| compound | symmetry | system | method | SCPH anharmonicity σ at T = 300 K excluding zero-point fluctuations (interatomic potential corrected to the r2SCAN level) |
|---|---|---|---|---|
| CuScS2 | P21/m | temperature: 300 | self-consistent phonons (a learned potential corrected by r2SCAN, on DFT's structure as the potential relaxed it when warm) | 0.34 |